Computed values

AuAg [P-3m1, trigonal]
functional: MACE-MPA-0 (machine-learned potential)
heat of formation: -0.02 eV/atom
measured: Ag0.5Au0.5 (alloy, Fm-3m): formation enthalpy -0.95 kcal/mol (solid solution)

MgHfBi [I4/mmm, tetragonal], Zr atom occupying a Hf lattice site (Zr(Hf)), 1 out of 10
functional: r2SCAN
density of states within about 0.4 eV of the Fermi energy: 0.415 states/eV per atom